Computed values

Formula  Space group  System  Theory  Remark  Result
Hf2Sn2S7Se  P3m1  -  r2SCAN+D3(BJ)  -  CBM effective mass 0.54 m_0
Ru3PtNiAl5  P4mm, tetragonal  -  DFT-PBEsol  -  D(E) averaged from about 0.2 eV below to about 0.2 eV above EF 0.434 states/eV per atom; VRH shear modulus G 102.3 GPa; Hill Young's modulus EH 263.3 GPa; elastic stiffness c11 303.3 GPa; elastic stiffness c12 170.6 GPa; elastic stiffness c13 137.5 GPa
Si3N  Cmmm  at 4.5 GPa  vdW-DF2  -  cell volume per atom 24 Å^3/atom
CO (carbon monoxide)  Pnma, orthorhombic  at 2 GPa  HSE06+D3  doubtful  reciprocal of the direction-averaged inverse hole effective mass 3.664 m_0
Hf3CdC2  P63/mmc, hexagonal  -  DFT-PBEsol  -  cell volume per atom 16 Å^3/atom
Ta4WSe10  R3m  -  DFT (r2SCAN)  -  D(E) averaged from about 0.4 eV below to about 0.4 eV above EF 0.516 states/eV per atom
BaSr2Bi2O6  I4/mmm, tetragonal  -  DFT-PBEsol  -  CBM effective mass 0.58 m_0
Ru2CoNiAl4  P4/mmm, tetragonal  -  MACE-MPA-0 (machine-learned potential)  -  VRH shear modulus G 107.8 GPa; Hill Young's modulus EH 269.5 GPa; elastic stiffness c11 336.4 GPa; elastic stiffness c12 97.31 GPa; elastic stiffness c13 106.7 GPa; elastic stiffness c33 321.8 GPa
UOsB4  Cmmm, orthorhombic  -  DFT (LDA)  -  calculated E_gap 0.0 eV
Sr3SnTe4  Pmm2, orthorhombic  -  mBJ  -  reciprocal of the direction-averaged inverse hole effective mass 0.373 m_0
Al3B3Sb4As2  P3m1, trigonal  -  hybrid DFT (HSE06)  -  calculated E_gap 0.0 eV
Ca2HfZrSb4  P2/m  -  SCAN+rVV10  doubtful: it includes the strain energy of another functional's geometry  enthalpy of formation -0.8 eV per atom
Pb2Hg4SSe5  P3m1  -  B3PW91  doubtful  calculated Eg (direct) 0.929 eV
C14H4S12  P-1, triclinic  +1% uniaxial strain along [010]  rVV10  -  energy difference ΔE with respect to the unstrained lattice 0.145 meV/atom; uniaxial stress (tension positive) 0.238 GPa
Nb4Ru3PtSi8  I-42m, tetragonal  -  PET-OMat-S (machine-learned potential)  -  VRH shear modulus G 95.09 GPa; Hill Young's modulus EH 237.5 GPa; elastic stiffness c11 320.9 GPa; elastic stiffness c12 53.98 GPa; elastic stiffness c13 101.7 GPa; elastic stiffness c33 262.9 GPa
Rh4Pt6NiRu  P-1  -  DFT (r2SCAN)  -  net magnetization 0.4 μB/atom